Computed values

Compound & Case & Functional & Remark & Impurity-induced excess boundary resistance (resistance × area) [fΩ m²] & RA product [fΩ m²] & Mean reflection coefficient for electrons [%] & Ballistic Landauer conductance per unit area [×10¹⁵ S/m²] \\
\hline
Si segregated to the Σ17 (530)[001] symmetrical tilt grain boundary in body-centered cubic Mo & on Mo sites, solute coverage 3.46 atoms/nm² & LAK + Landauer transport & the same calculation in r2SCAN missed its lab check on pure metals' clean boundaries; may not be converged & -0.052 & 0.885 & 50.6 & 0.5717 \\
W at the [0001]-tilt Σ7 (21-30) symmetric grain boundary in hcp Ru & on Ru sites, solute coverage 1.64 atoms/nm² & PBEsol + Landauer transport & the same calculation in r2SCAN missed its lab check on pure metals' clean boundaries; may not be converged & 0.061 & 0.640 & 48.3 & 0.7543 \\
Cl at the symmetric Σ11 (332)[1-10] tilt GB in face-centered cubic Cu & on Cu sites, solute coverage 3.34 atoms/nm² & r²SCAN + Landauer transport & this method missed its lab check on pure metals' clean boundaries; the solute changed the boundary's structure; may not be converged & 0.333 & 0.515 & 36.6 & 0.7113 \\